{"formula": "bare non-crystalline InGaZnO4", "case": "surface O atom (bonded to 3 Ga; 2.8 Å below the surface's top heavy atom)", "xc": "r2SCAN ΔSCF on r2SCAN+rVV10 geometries", "remark": "its lab check passed, but had no case like this; one small patch, and a learned potential made the glass", "O 1s core-electron binding energy (CEBE) relative to vacuum after calibration to a single measured line [eV]": 535.98, "oxygen 1s core-electron binding energy shift (ΔCEBE) from the same level in the substrate [eV]": -0.05, "initial-state part of BE(O 1s) − BE(substrate O 1s) [eV]": -0.31, "final-state (screening) contribution to the O 1s binding energy shift from the substrate line [eV]": 0.26}